A Mg-on-Pd substitution (4-fold site) in Pd2Si [P31m] (substituted fraction x = 1/18) was studied in r2SCAN, where its N(E) within ~0.4 eV of EF equals 0.165 states/eV per atom.
Within AM05, K substituting for Sr in Sr2CaPd4In3 [C222] (1 in 6) is found to have a N(E) within ~0.4 eV of EF of 0.523 states/eV per atom.
A Cd-on-Mg substitution (next to 12 Mg) in Mg3RuSc2 [P4/mmm] (substituted fraction x = 1/27) was studied in r2SCAN, where its N(E) within ~0.4 eV of EF equals 0.416 states/eV per atom.
V substituting for Mo (site 1 of 3) in Mo3SnS7Te [P3m1] (1 in 9) was studied in r2SCAN, where its N(E) within ~0.4 eV of EF equals 0.136 states/eV per atom.
Y substituting for La in La3IrIn3Sn2 [P-62m] (16.7% Y) was studied in HSE06, where its N(E) within ~0.4 eV of EF equals 0.264 states/eV per atom.
Within HSE06, C4HfN4Ti7 [R3m] is found to have a N(E) within ~0.4 eV of EF of 0.208 states/eV per atom.
Within HISS, a Co-on-Ru substitution in Ga3Mg3Ru2 [P-62m] (substituted fraction x = 1/6) is found to have a N(E) within ~0.4 eV of EF of 0.349 states/eV per atom.
Co substituting for Ni (site 2 of 2) in TiNi3Si8 [R-3m] (1 in 12) was studied in r2SCAN+rVV10, where its N(E) within ~0.4 eV of EF equals 0.321 states/eV per atom.
A Sc-on-Rh substitution in PdRhSe3 [R-3] (substituted fraction x = 1/6) was studied in WC, where its N(E) within ~0.4 eV of EF equals 0.573 states/eV per atom.
A S-on-Br substitution in Br2Po2Th [C2/m] (substituted fraction x = 1/12) was studied in r2SCAN, where its N(E) within ~0.4 eV of EF equals 0.185 states/eV per atom.
A neutral N vacancy defect (site 1 of 2) in NSc2 [R-3m] (calculated in a cell of 24 atoms) was studied in r2SCAN+rVV10, where its N(E) within ~0.4 eV of EF equals 0.859 states/eV per atom.
AgW4 [I4/m] was studied in r2SCAN+rVV10, where its N(E) within ~0.4 eV of EF equals 0.730 states/eV per atom.